Formula & Space group & Functional & Result \\
\hline
cubic yttrium indium nitride Y$_{3}$InN & Pm$\bar{3}$m, #221 & PET-OMat-S (machine-learned potential) & Hill shear modulus 65.94 GPa; VRH Young's modulus 157.4 GPa; elastic stiffness constant C$_{11}$ 174.3 GPa; elastic stiffness constant C$_{12}$ 41.42 GPa; elastic stiffness constant C$_{44}$ 65.63 GPa; Poisson's ratio (Hill) 0.194 \\
cubic lithium copper titanium telluride LiCu$_{3}$TiTe$_{4}$ & P$\bar{4}$3m, #215 & PET-MAD-S 1.6 (machine-learned potential) & Hill shear modulus 12.63 GPa; VRH Young's modulus 34.19 GPa; elastic stiffness constant C$_{11}$ 59.54 GPa; elastic stiffness constant C$_{12}$ 28.57 GPa; elastic stiffness constant C$_{44}$ 11.02 GPa; Poisson's ratio (Hill) 0.353 \\
Zn6TiO8 & Fm-3m & rigid-ion Morse (force field) & Hill shear modulus 88.96 GPa; VRH Young's modulus 223.8 GPa; elastic stiffness constant C$_{11}$ 242.4 GPa; elastic stiffness constant C$_{12}$ 110.1 GPa; elastic stiffness constant C$_{44}$ 108.5 GPa; Poisson's ratio (Hill) 0.258 \\
Zr2MoPd & P4/mmm & MACE-MPA-0 (machine-learned potential) & Hill shear modulus 52.67 GPa; VRH Young's modulus 141.4 GPa; elastic stiffness constant C$_{11}$ 250.2 GPa; elastic stiffness constant C$_{12}$ 100.2 GPa; elastic stiffness constant C$_{13}$ 105.1 GPa; elastic stiffness constant C$_{33}$ 229.8 GPa \\
tetragonal lanthanum palladium zinc silicide LaPdZn$_{2}$Si & I4mm, #107 & MACE-MPA-0 (machine-learned potential) & Hill shear modulus 29.69 GPa; VRH Young's modulus 79.17 GPa; elastic stiffness constant C$_{11}$ 115.8 GPa; elastic stiffness constant C$_{12}$ 47.99 GPa; elastic stiffness constant C$_{13}$ 69.43 GPa; elastic stiffness constant C$_{33}$ 108.8 GPa \\
orthorhombic gallium vanadium oxide GaVO$_{4}$ & Cmcm, #63 & PET-OMAD-S (machine-learned potential) & Hill shear modulus 57.60 GPa; VRH Young's modulus 144.7 GPa; Poisson's ratio (Hill) 0.256; polycrystalline longitudinal elastic wave velocity v$_{l}$ 6.287 km/s; polycrystalline shear wave velocity 3.600 km/s; Debye temperature from elastic wave velocities 527.6 K \\
monoclinic Cd$_{2}$GeSiAs$_{2}$P$_{2}$ & C2, #5 & PET-OMAD-S (machine-learned potential) & Hill shear modulus 31.76 GPa; VRH Young's modulus 82.55 GPa; highest Gamma-point phonon wavenumber of the calculated cell 443.2 1/cm; E$_{mix}$ (ref. Cd$_{2}$GeSiP$_{4}$ and Cd$_{2}$GeSiAs$_{4}$, both I$\bar{4}$) 4.863 meV per atom; Poisson's ratio (Hill) 0.300; polycrystalline longitudinal elastic wave velocity v$_{l}$ 4.770 km/s \\
cubic rubidium aluminum hydride Rb$_{3}$AlH$_{6}$ & Fm$\bar{3}$m, #225 & DFT-PBEsol & Hill shear modulus 9.27 GPa; VRH Young's modulus 24.46 GPa; elastic stiffness constant C$_{11}$ 49.13 GPa; elastic stiffness constant C$_{12}$ 9.29 GPa; elastic stiffness constant C$_{44}$ 5.24 GPa \\
tetragonal barium chromium sulfide Ba$_{3}$Cr$_{2}$S$_{6}$ & I4/mmm, #139 & PET-OMat-S (machine-learned potential) & Hill shear modulus 22.18 GPa; VRH Young's modulus 58.01 GPa; elastic stiffness constant C$_{11}$ 84.70 GPa; elastic stiffness constant C$_{12}$ 48.46 GPa; elastic stiffness constant C$_{13}$ 26.36 GPa; elastic stiffness constant C$_{33}$ 83.51 GPa \\
trigonal strontium silicide SrSi$_{2}$ & P$\bar{3}$m1, #164 & PET-OMAD-S (machine-learned potential) & Hill shear modulus 31.13 GPa; VRH Young's modulus 78.55 GPa; elastic stiffness constant C$_{11}$ 116.8 GPa; elastic stiffness constant C$_{12}$ 48.82 GPa; elastic stiffness constant C$_{13}$ 34.68 GPa; elastic stiffness constant C$_{33}$ 59.42 GPa \\
orthorhombic CdHgZn$_{4}$S$_{2}$Te$_{4}$ & C222, #21 & Stillinger-Weber (force field) & Hill shear modulus 23.05 GPa; VRH Young's modulus 61.76 GPa; highest Gamma-point phonon wavenumber of the calculated cell 407.9 1/cm; E$_{mix}$ (ref. CdZn$_{2}$STe$_{2}$ and HgZn$_{2}$STe$_{2}$, both I$\bar{4}$m2) 0.115 meV per atom; Poisson's ratio (Hill) 0.339; polycrystalline longitudinal elastic wave velocity v$_{l}$ 4.005 km/s \\
rhombohedral radium indium bromide RaIn$_{2}$Br$_{6}$ & R3, #146 & rVV10 & Hill shear modulus 2.94 GPa; VRH Young's modulus 8.02 GPa; elastic stiffness constant C$_{11}$ 14.79 GPa; elastic stiffness constant C$_{12}$ 7.05 GPa; elastic stiffness constant C$_{13}$ 6.49 GPa \\